Computed values

ZrTiGeS6 [P3m1] by TPSS (remark: doubtful: it includes the strain energy of another functional's geometry) => formation enthalpy -1.03 eV/atom
W6MoSn [Pm-3], on the lattice of Nb6MoSn by DFT (PBEsol) => λ 0.650, conduction-electron mean free path at 300 K 3.352 nm